{"formula": "BaV2F6", "sg": "P-31m", "case": "(11-20) surface, 8.3 Å film", "xc": "DFT-PBEsol", "remark": "not the ground state", "magnetic moment [μB per atom]": 0.67}
{"formula": "Cd4S4SeZn", "sg": "P1, No. 1", "xc": "DFT-PBEsol", "volume [Å³ per atom]": 24.2}
{"formula": "AgPt", "sg": "P-3m1, No. 164", "case": "(10-10)-oriented surface, 9.6 Å thick film", "xc": "r2SCAN+SOC", "remark": "doubtful: it includes the strain energy of another functional's geometry", "surface energy [J/m²]": 1.25}
{"formula": "AlCrLa3S7", "sg": "P63, No. 173", "case": "Cl at the S position (site 1 of 3), 1 out of 14", "xc": "DFT-HSE06", "remark": "doubtful: the run may have ended in a false, metastable or unconverged electronic or spin state", "computed gap between filled and empty levels [eV]": 0.000}
{"formula": "AgAlSe4Zn2", "sg": "I-42m, No. 121", "case": "(100)-oriented surface, 14.4 Å thick film", "xc": "HISS", "computed smallest direct gap [eV]": 2.402}
{"formula": "HfZrSnSe6", "sg": "R3", "case": "sheet, 1 layer", "xc": "optB88-vdW", "electron affinity [eV]": 5.90}
{"formula": "Fe3Sn", "sg": "P63/mmc, No. 194", "case": "Zn at the Sn position, 1 out of 6", "xc": "HSE12s", "remark": "doubtful: the cells may differ in a second way, such as a distortion that only some of them made, so their differences needn't come from the stated change", "net spin moment of the cell [μB]": 57.21, "largest spin moment on one atom [μB]": 3.387}
{"formula": "Mg3Ru2Y4", "sg": "P2/m, No. 10", "case": "neutral Mg on the Ru site, supercell size: 36 atoms, reference: pure elements", "xc": "DFT-HSE06", "remark": "doubtful: it includes the strain energy of another functional's geometry", "formation energy [eV]": 1.17}
{"formula": "Ga4GdNi", "sg": "P21/m, No. 11", "case": "Hf at the Gd position, 1 out of 4", "xc": "DFT-HSE06", "density of states within about 0.4 eV of the Fermi level [states/eV per atom]": 0.244, "spin polarisation near the Fermi level [%]": 0.69, "net spin moment of the cell [μB]": 21.28, "largest spin moment on one atom [μB]": 7.106}
{"formula": "Au14InZn", "sg": "P4/mmm, No. 123", "case": "neutral interstitial In, supercell size: 32 atoms, reference: pure elements", "xc": "DFT-r2SCAN", "remark": "doubtful: the cell, or its vacuum, may be too small for this result", "formation energy [eV]": 2.29}
{"formula": "Ag2Ba2Se3", "sg": "P-1, No. 2", "case": "neutral Se vacancy defect (3-fold site), supercell size: 28 atoms, reference: pure elements", "xc": "PET-OMat-S (machine-learned potential)", "formation energy [eV]": 2.72}
{"formula": "CrTi2Zn", "sg": "P4/mmm, No. 123", "case": "(110)-oriented surface, 10.8 Å thick film", "xc": "TM", "work function [eV]": 4.52}